hydroxylated hexagonal La2O3(0001) with a surface OH concentration of 10.0 × 10¹⁴ cm⁻², surface O atom (bonded to 2 La, and to Ta of the adsorbate; 0.2 Å below the adsorbate-free surface's top heavy atom) beside the adsorbed product of the step O-Ta(NtBu)(NEt2)2* + H2O → O-Ta(NtBu)(NEt2)(OH)* + HNEt2 (earlier: Ta(NtBu)(NEt2)3 binds at O-H and loses NEt2 as HNEt2), coverage 0.83 per nm² / r2SCAN+rVV10 (remark: one of several forms of this termination; the surface is metastable, as it has a lower form; the product may have lower forms) / shortest bond length O-La 2.43 Å / longest bond length O-La 2.59 Å / bond length O-Ta (to the adsorbate) 1.89 Å